Computed values

According to r2SCAN+rVV10, a top Al atom (originally bonded to 3 F and 3 O) carrying 3 Cl (the surface has 3 F fewer) on fluorinated α-Al2O3(0001), with 10.2 F per nm² (in a rebuilt form of the surface, 1.37 nm² cell) (remark: a state may be metastable; the surface has many rebuilt forms, and lower ones may exist) has an Al atom outward displacement of 0.09 angstrom.